Computed values

| compound | symmetry | system | method | remark | result |
|---|---|---|---|---|---|
| MoNi2Al | P4/mmm | +1.5% shear deformation between [110] and [001] | WC | - | density of states within about 0.2 eV of the Fermi level 0.778 states/eV per atom; mean Fermi velocity 3.803 10⁵ m/s |
| BaLa2SnO6 | R3 | - | GGA-PBEsol | - | mean electron mass 0.52 electron masses |
| SrMg5P4 | P-3m1 | - | r²SCAN | without LO-TO splitting | top optical phonon 361 cm⁻¹ |
| In2SSe2 | R-3m | - | optB86b-vdW | without LO-TO splitting | top optical phonon 214 cm⁻¹ |